A chlorine dopant on an oxygen site (4-fold site) in M'-YTaO4 in P2/c, monoclinic (1 in 16) was studied in DFT-r2SCAN, where its total spin magnetic moment of the cell equals 1 Bohr magnetons and its maximum atom-resolved spin moment equals 0.211 Bohr magnetons.

the TiWRu2 (110) surface in P4/mmm, tetragonal (10.4 Å film) was studied in DFT-PBE, where its E_vac − EF equals 4.56 eV.

A (11-20) film of BaSrO2 (about 8 Å thick ({110} on the underlying cubic axes)) was studied in HSE06@PBE, where its EA equals 1.07 eV.

A sheet of InGaSeTe in R3m, rhombohedral (2 layers) was studied in PBE+D3(BJ), where its effective mass of electrons equals 0.12 m_0.